First-principles data

Crystal; Symmetry; System; Functional; Remark; Result
monoclinic MgCd2SeTe2; C2; substitutional phosphorus on the selenium site (P_Se), substituted fraction x = 1/4; GGA-PBEsol; -; "lattice parameter a 7.534 Å; unit-cell edge length b 4.442 Å; length of lattice vector c 10.01 Å; average distance from the dopant site to its 4 nearest neighbors 2.518 Å; change in average atomic volume -1.002 %"
rhombohedral RbCd4P2As; R-3m; -; WC; -; heat of formation -0.20 eV atom⁻¹
triclinic TaV2MoO6; P1; -; r²SCAN; doubtful; "computed maximum gap around the Fermi energy 0.815 eV; computed HOMO-LUMO energy gap ΔE_HL 0.815 eV"
normal spinel magnesium aluminum oxide; -; substitutional platinum on the magnesium site (Pt_Mg), substituted fraction x = 1/8; DFT-LDA; -; "net spin magnetic moment per cell 2 Bohr magnetons; maximum atom-resolved spin moment 1.242 Bohr magnetons"